Computed values

Q: What does r²SCAN+rVV10//rev-vdW-DF2 give for the reaction Ru(cymene)(tmm)* → Ru(cyclo[C(C(CH3)2)CHCHC(CH3)CHCH])(tmm)* + H* on Ru(0001) precovered with 10.1 H per nm² (1.59 nm² cell, cymene: p-cymene, tmm: trimethylenemethane) (remark: the same calculation in rev-vdW-DF2 missed its lab check on clean surfaces' barriers; the search may have missed a lower arrangement of the layer; any barrier to entering the layer is left out)?
A: The transition-state energy relative to the gas-phase reactant is -1.64 eV.

Q: What does optB88-vdW//rev-vdW-DF2 give for the surface step (CH3)2NNH2* → N(CH3)2* + NH2* on Rh (111) precovered by 1.9 (Cp) per nm² (periodic surface cell of 1.57 square nanometres) (remark: the same calculation in rev-vdW-DF2 missed its lab check on clean surfaces' barriers; any barrier to entering the layer is left out)?
A: The transition-state energy relative to the gas-phase reactant is -1.05 eV.

Q: What does optB88-vdW//rev-vdW-DF2 give for the dissociation of MoO2Br2* into MoOBr2* and O* on the Si-terminated (112) surface of tetragonal MoSi2 precovered with 16.9 Si/nm² (periodic surface cell of 1.24 square nanometres) (remark: the same calculation in rev-vdW-DF2 missed its lab check on clean surfaces' barriers; the layer has a lower arrangement that the search missed; the barrier may be too high, as the path starts above the reactants' lowest state; the surface itself rearranges; counts from the reactant's rearranged layer; the top may be too high, as its layer is in a higher form than the reactant's)?
A: The transition-state energy relative to the gas-phase reactant is -2.06 eV and the difference in gas-referenced transition-state energy between the covered and clean surfaces (covered − clean) is 0.68 eV.

Q: What does r²SCAN+rVV10//rev-vdW-DF2 give for MoO2Cl2* → MoOCl2* + O* on Mo(110) already carrying 14.3 × 10¹⁴ Al adatoms/cm² (periodic surface cell of 1.12 square nanometres) (remark: the same calculation in rev-vdW-DF2 missed its lab check on clean surfaces' barriers)?
A: The transition-state energy relative to the gas-phase reactant is -3.68 eV and the difference in gas-referenced transition-state energy between the covered and clean surfaces (covered − clean) is 1.53 eV.

Q: What does RPBE//rev-vdW-DF2 give for the reaction SiH(CH3)3* → SiH(CH3)2* + CH3* on Ir(111) precovered with 1.9 hfac per nm² (1.61 nm² cell, hfac: hexafluoroacetylacetonate) (remark: the barrier may be too high, as the path starts above the reactants' lowest state; further bonds break past the saddle)?
A: The transition-state energy relative to the gas-phase reactant is 3.32 eV.

Task: estimate the r²SCAN+rVV10//rev-vdW-DF2 result for the formation of AlI2* and I* from AlI3* on the Al/Sc-terminated Al3Sc(111) slab with Cl preadsorbed at an areal density of 8.6 nm⁻² (periodic surface cell of 1.16 square nanometres) (remark: the same calculation in rev-vdW-DF2 missed its lab check on clean surfaces' barriers; the saddle has no imaginary mode on a rigid slab; any barrier to entering the layer is left out).
Answer: transition-state energy relative to the gas-phase reactant 0.23 eV

Q: What does RPBE//rev-vdW-DF2 give for the reaction Al(C2H5)3* → Al(C2H5)2* + C2H5* on Al-terminated γ-TiAl(110) precovered with 8.8 Cl per nm² (periodic surface cell of 1.37 square nanometres) (remark: the surface itself rearranges; counts from the reactant's rearranged layer; the top may be too high, as its layer is in a higher form than the reactant's; the search may have missed a lower arrangement of the layer; may include a further rebuilding of the surface; the layer is metastable; any barrier to entering the layer is left out)?
A: The transition-state energy relative to the gas-phase reactant is 1.01 eV.

Task: estimate the RPBE//rev-vdW-DF2 result for the elementary step SiH4* → SiH3* + H* on NbSi2(10-12) (Si termination) with CH3 pre-adsorbed at 7.8 per nm² (periodic surface cell of 1.53 square nanometres) (remark: the surface itself rearranges; the layer rearranges into a higher form than its reference, and a lower one may exist; may include a further rebuilding of the surface; any barrier to entering the layer is left out).
Answer: transition-state energy relative to the gas-phase reactant 0.64 eV

Q: What does RPBE//rev-vdW-DF2 give for Co(CO)3(NO)* → Co(CO)3* + NO* on H-precovered, Si-terminated CoSi2(111) (8.1 H/nm²) (periodic surface cell of 1.12 square nanometres) (remark: counts from the reactant's rearranged layer; the top may be too high, as its layer is in a higher form than the reactant's; any barrier to entering the layer is left out; DFT didn't follow the whole path)?
A: The transition-state energy relative to the gas-phase reactant is 1.43 eV.

Q: What does optB88-vdW//rev-vdW-DF2 give for the reaction HF* → F* + H* on Al-terminated Al3Ta(110) precovered with 17.2 F per nm² (1.4 nm² cell) (remark: the same calculation in rev-vdW-DF2 missed its lab check on clean surfaces' barriers; the layer has a lower arrangement that the search missed; the surface itself rearranges; counts from the reactant's rearranged layer; the top may be too high, as its layer is in a higher form than the reactant's; may include a further rebuilding of the surface; the layer is metastable)?
A: The transition-state energy relative to the gas-phase reactant is 0.57 eV.

Task: estimate the rev-vdW-DF2 result for the reaction SiH3N(CH3)2* → SiH2N(CH3)2* + H* on Si-terminated IrSi(011) (axes b < a < c) precovered with 2.5 CH2CHCH2 per nm² (periodic surface cell of 1.57 square nanometres) (remark: this method missed its lab check on clean surfaces' barriers; the layer rearranges into a higher form than its reference, and a lower one may exist; any barrier to entering the layer is left out).
Answer: transition-state energy relative to the gas-phase reactant -0.29 eV

Task: estimate the RPBE//rev-vdW-DF2 result for the elementary step SiH2Cl2* → SiH2Cl* + Cl* on TaSi2(10-12) (Si termination) with CH3O pre-adsorbed at 7.9 per nm² (periodic surface cell of 1.53 square nanometres) (remark: the layer has a lower arrangement that the search missed; the saddle has no imaginary mode on a rigid slab; the surface itself rearranges; counts from the reactant's rearranged layer; the top may be too high, as its layer is in a higher form than the reactant's; the search may have missed a lower arrangement of the layer; may include a further rebuilding of the surface; a lower path, on which other bonds change too, may exist; the barrier may be too low, as DFT didn't follow the whole path).
Answer: transition-state energy relative to the gas-phase reactant 2.43 eV

Task: estimate the RPBE//rev-vdW-DF2 result for the reaction Ni(EtCp)2* → Ni(EtCp)* + (EtCp)* on Ni/Si-terminated NiSi(111) precovered with 2.6 N(CH3)2 per nm² (periodic surface cell of 1.54 square nanometres) (remark: a lower path may have been missed; any barrier to entering the layer is left out; only an estimate, as no saddle converged).
Answer: transition-state energy relative to the gas-phase reactant 2.07 eV

Q: What does optB88-vdW//rev-vdW-DF2 give for the reaction Ni(CH2CHCH2)(Cp)* → Ni(cyclo[CCHCHCHCH])(CH2CHCH2)* + H* on Ni-terminated δ-Ni2Si(100) (axes b < a < c) precovered with 22.9 Ni per nm² (1.05 nm² cell) (remark: the same calculation in rev-vdW-DF2 missed its lab check on clean surfaces' barriers; the program warned about an electronic state)?
A: The transition-state energy relative to the gas-phase reactant is -3.06 eV and the difference in gas-referenced transition-state energy between the covered and clean surfaces (covered − clean) is -1.46 eV.